First-principles data

We ran r2SCAN meta-GGA on hexagonal TbAuIn (space group P-62m) and found that its ΔH_f is -0.88 eV per atom. We ran r2SCAN meta-GGA on BaPbP2O7 (space group Pnma) and found that its ΔH_f is -2.58 eV per atom. We ran r2SCAN meta-GGA on tetragonal V2B (space group I4/mcm) and found that its ΔH_f is -0.61 eV per atom. When monoclinic ordered Ba0.25Sr0.75ZrSe3 (space group Pm) is calculated with r2SCAN+rVV10, the ΔH_f is -1.91 eV per atom. We ran r2SCAN+rVV10 on orthorhombic CaCuScTe3 (space group Pnma) and found that its ΔH_f is -1.25 eV per atom. We ran r2SCAN meta-GGA on tetragonal La4Ga2O (space group I4/mmm) and found that its ΔH_f is -1.23 eV per atom. When SrIrSn5 (space group P4/mmm) is calculated with r2SCAN meta-GGA, the ΔH_f is -0.29 eV per atom. We ran r2SCAN+rVV10 on cubic Ba6Ga2NF (space group Fm-3m) and found that its ΔH_f is -1.00 eV per atom. We ran r2SCAN meta-GGA on monoclinic Ti4Au3Sn2 (space group C2/m) and found that its ΔH_f is -0.40 eV per atom. We ran r2SCAN+rVV10 on monoclinic Ba2ScPuS6 (space group P2_1/c) and found that its ΔH_f is -2.08 eV per atom. When hexagonal HgTiI3 (space group P-6c2) is calculated with r2SCAN+U+rVV10, the ΔH_f is -0.63 eV per atom. When trigonal KPuMo2O8 (space group P-3m1) is calculated with r2SCAN meta-GGA, the ΔH_f is -2.51 eV per atom. When TlCeCoS3 (space group P21/m) is calculated with r2SCAN+rVV10, the ΔH_f is -1.21 eV per atom. We ran r2SCAN meta-GGA on tetragonal V2NiPd (space group P4/mmm) and found that its ΔH_f is -0.17 eV per atom. When hexagonal KTaSe3 (space group P6_3mc) is calculated with r2SCAN+rVV10, the ΔH_f is -1.08 eV per atom. When monoclinic SrZnSb (space group C2/m) is calculated with r2SCAN+rVV10, the ΔH_f is -0.77 eV per atom. We ran r2SCAN meta-GGA on orthorhombic LaRhGa2 (space group Cmcm) and found that its ΔH_f is -0.81 eV per atom. We ran r2SCAN meta-GGA on tetragonal YZrAu4 (space group P4/mmm) and found that its ΔH_f is -0.77 eV per atom. When cubic La2Y2Au3 (space group I2_13) is calculated with r2SCAN meta-GGA, the ΔH_f is -0.73 eV per atom. When tetragonal ordered Mg0.8Cd0.2S (space group I-4m2) is calculated with r2SCAN meta-GGA, the ΔH_f is -1.48 eV per atom. We ran r2SCAN meta-GGA on tetragonal Y4MgRu3 (space group P4/mmm) and found that its ΔH_f is -0.27 eV per atom. We ran r2SCAN meta-GGA on orthorhombic Sc2Pt4GaSi (space group Amm2) and found that its ΔH_f is -1.16 eV per atom. When tetragonal ordered BaMg0.5Zn1.5In2 (space group P-4m2) is calculated with r2SCAN meta-GGA, the ΔH_f is -0.39 eV per atom. When trigonal CaYCu2Si2 (space group P-3m1) is calculated with r2SCAN meta-GGA, the ΔH_f is -0.60 eV per atom.